DFT results

An O atom (bonded to 1 Ga and 2 Zn; to 2 Ga and 2 Zn without the defect; 3.41 Å from the defect) at an O vacancy holding two H (charge +2; as one H on metal and a hydroxyl; the missing O was bonded to 1 In, 1 Ga and 2 Zn; nearest metals Ga at 1.8 Å, In at 2.1 Å, Zn at 2.4 Å, Zn at 2.5 Å and In at 3.5 Å) in a-InGaZnO₄ obtained at a quenching rate of 270 K ps⁻¹ was studied in HSE06 on r2SCAN geometries (remark: such values missed their lab check; a learned potential made the glass), where its ¹⁷O QCC (C_Q) equals -4.49 MHz.